The Mg_Cu-C_i pair in Cu (Fm3̄m) (periodic simulation cell of 108 sites) was studied in PBEsol on rescaled r²SCAN geometries (remark: not checked against measurements), where its binding energy (of the most stable configuration found, positive if they attract) equals 0.143 eV.